Computed values

Q: What does r2SCAN meta-GGA give for ScMg$_{2}$ (Cmcm)?
A: The magnetic moment on the scandium atom is 0.12 μ_B.

Task: estimate the r2SCAN meta-GGA result for Si (I-43m).
Answer: 3p orbital population per Si atom (occupied states) 2.8 and barycentre of the filled part of the Si 3p band referenced to the valence band edge E$_{v}$ -2.93 eV